DFT results

Sc2B in P-3m1 was studied in r²SCAN+D3(BJ), where its density ρ equals 2.666 g cm⁻³, its ⟨dNN⟩ equals 2.374 Å, its unit-cell parameter a equals 3.540 Å, its length of lattice vector c equals 5.780 Å and its mean bond length between the B site and its 6 nearest neighbours equals 2.374 Å. Within HSE06+D3, B2Se2ClF in #38 is found to have a density ρ of 2.626 g cm⁻³, a ⟨dNN⟩ of 1.661 Å, a unit-cell parameter a of 7.362 Å, a b of 6.344 Å, a length of lattice vector c of 12.68 Å and a mean nearest-neighbour distance of F of 1.313 Å. Within DFT-r2SCAN, Sc2AuGa3 in P3m1 is found to have a density ρ of 7.508 g cm⁻³, a ⟨dNN⟩ of 2.661 Å, a unit-cell parameter a of 4.324 Å, a length of lattice vector c of 6.775 Å and a mean bond length between the Au site and its 10 nearest neighbours of 2.839 Å. Within DFT-PBEsol, K3Cu3Sb2 in R-3m is found to have a density ρ of 4.216 g cm⁻³, a ⟨dNN⟩ of 2.901 Å, a unit-cell parameter a of 5.905 Å, a length of lattice vector c of 21.58 Å and a mean bond length between the Sb site and its 3 nearest neighbours of 2.512 Å. TaMo5Rh2 in P-4m2 was studied in DFT-r2SCAN, where its density ρ equals 11.59 g cm⁻³, its ⟨dNN⟩ equals 2.549 Å, its unit-cell parameter a equals 4.966 Å, its length of lattice vector c equals 5.033 Å and its mean bond length between the Mo site and its 14 nearest neighbours equals 2.900 Å. Within DFT-r2SCAN, Ca2LaRuO6 in #2 (remark: not the ground state) is found to have a density ρ of 4.976 g cm⁻³, a ⟨dNN⟩ of 2.071 Å, a unit-cell parameter a of 5.619 Å, a b of 5.778 Å, a length of lattice vector c of 5.785 Å and a mean bond length between the Ca site and its 12 nearest neighbours of 2.915 Å. BaSrHf3S8 in #8 was studied in DFT-r2SCAN, where its density ρ equals 4.910 g cm⁻³, its ⟨dNN⟩ equals 2.593 Å, its unit-cell parameter a equals 14.62 Å, its b equals 7.606 Å, its length of lattice vector c equals 6.517 Å and its conventional unit cell angle β equals 108.4 degrees. YHfRuAg in #99 was studied in DFT-r2SCAN, where its density ρ equals 9.875 g cm⁻³, its ⟨dNN⟩ equals 2.866 Å, its unit-cell parameter a equals 3.317 Å, its length of lattice vector c equals 7.279 Å and its mean bond length between the Hf site and its 13 nearest neighbours equals 3.029 Å. Within DFT-r2SCAN, Sc2YAlO6 in R-3 is found to have a density ρ of 4.261 g cm⁻³, a ⟨dNN⟩ of 1.995 Å, a unit-cell parameter a of 5.467 Å, a length of lattice vector c of 13.63 Å and a mean bond length between the Sc site and its 6 nearest neighbours of 2.148 Å. Within DFT-r2SCAN, HfRuTi2N2 in Pm is found to have a density ρ of 8.857 g cm⁻³, a ⟨dNN⟩ of 2.069 Å, a unit-cell parameter a of 4.720 Å, a b of 3.027 Å, a length of lattice vector c of 5.295 Å and a conventional unit cell angle β of 91.35 degrees. Within DFT-r2SCAN, Rh3Pd3Zn3InGa2 in #35 is found to have a density ρ of 10.45 g cm⁻³, a ⟨dNN⟩ of 2.595 Å, a unit-cell parameter a of 4.372 Å, a b of 13.12 Å, a length of lattice vector c of 5.973 Å and an avg. distance from Ga to its 14 NNs of 2.819 Å. Within DFT-r2SCAN, RhAsSe in P213 is found to have a density ρ of 8.021 g cm⁻³, a ⟨dNN⟩ of 2.443 Å, a unit-cell parameter a of 5.969 Å and a mean bond length between the As site and its 4 nearest neighbours of 2.454 Å. When RhAsSe (pyrite-type derivative) is measured, the density is 8.16 g/cm³ (298 K, X-ray density).